Computed values

[DFT-LDA] B2AsSb (R3m, no. 160): computed bandgap energy = 0.65 eV
[PET-OMAD-S (machine-learned potential)] InGa5Al4Sb10 (Pm): Voigt–Reuss–Hill shear modulus = 26.41 GPa, E_Hill = 66.82 GPa, Γ-point frequency of the computational cell's topmost phonon branch = 325.2 cm⁻¹, energy of mixing ΔE_mix (reference states: Ga3Al2Sb5 and In3Al2Sb5, both in space group Cm) = 2.975 meV atom⁻¹